Computed values

Formula & Symmetry & System & Functional & Result \\
\hline
SrCo2As2 & I4/mmm & (101) surface, 3.8 Å film & PET-OMat-S (machine-learned potential) & surface energy 0.90 J m-2 \\
YNbO4 & P2/c, no. 13 & (0 0 1) slab, thickness t = 7.9 Å & PBE0@PBE & CBM depth below vacuum 2.45 eV \\
Pt3Au2Cu & C2/m, no. 12 & (1 0 0) slab, thickness t = 8.6 Å & PBE & surface energy 1.49 J m-2 \\
anti-K2NiF4-type Ca4Sb2O & - & neutral Li interstitial, pure-element reservoirs, 35-atom supercell & r²SCAN & formation enthalpy 0.82 eV \\
Cd2ZnSeTe2 & P3m1, no. 156 & (11-20) slab, thickness t = 4.4 Å & WC & IP 5.47 eV \\
Na8Ti3SnO12 & C2, no. 5 & - & PBEsol & volume 11.2 Å³/atom \\
LuSc2F9 & Cmmm, no. 65 & Bi-for-Sc substitution, sublattice concentration 1/4 & PBEsol & substitutional energy 6.64 eV \\
Au3CuIn2 & - & thin film exposing the (110) face, thickness of about 8 Å, with substitution of the outermost In by Sn & LDA & mean density of states in a window of roughly ±0.2 eV centred on EF 0.421 states/eV per atom \\